Simulation summary

| crystal | space group | case | functional | remark | result |
|---|---|---|---|---|---|
| tetragonal (P42/nmc) Hf0.5Zr0.5O2 with Y on 3.12% of the cation sites and P on 3.12% of the cation sites | - | stress-free, one quasi-random Hf15Zr15YPO64 cell | r²SCAN+rVV10 | this method missed its lab check; linear only in small fields; functionals disagree widely | mean static dielectric constant at fixed strain 47.7; lowest principal static dielectric constant at constant strain 22.2; intermediate principal component of the static permittivity tensor (clamped) 53.2; greatest principal value of the static relative permittivity tensor at zero strain change 67.8 |
| bare (100) face of TiN | - | surface Ti atom (bonded to 5 N, and to Se of the adsorbate; 0.1 Å below the adsorbate-free surface's top heavy atom) beside intact adsorbed H2Se, adsorbate coverage of 0.86 per nm² | RPBE ΔSCF on r²SCAN+rVV10 geometries | its lab check passed, but had no case like this | Ti 2p3/2 BE shift from the substrate signal 0.03 eV |
| [Ru(C₆H₁₈N₄)(H₂O)₂]³⁺ complex in water | - | octahedral, doublet, ligand bound by 4 amine N; ligand, in any protonation state: triethylenetetramine | ωB97M-V/SMD//B3LYP-D4 with 12 explicit outer waters | - | total IAO charge of the explicit outer hydration shell 0.53 e |
| Re | P6₃/mmc | vacancy-mediated migration of Ga, substituting for Re, as a complex with a vacant Re site | optB86b-vdW on r²SCAN geometries | not checked against measurements | migration barrier in all three dimensions 1.77 eV; energy of the highest solute–vacancy exchange transition state above the lowest-energy solute–vacancy pair 0.97 eV; Eb(solute–vacancy), with Eb > 0 for attraction 0.29 eV |